Compound	Symmetry	Case	Method	Remark	Result
NiPSe3	R-3	sheet, 1 layer	r2SCAN+D3(BJ)	not the ground state	largest spin moment on one atom 1.342 μB
Sr2TeBr2	R-3m	neutral Br-on-Te antisite, 35-atom cell	vdW-DF3-opt2	-	computed widest gap near the Fermi level 2.902 eV; computed gap between filled and empty levels 0.000 eV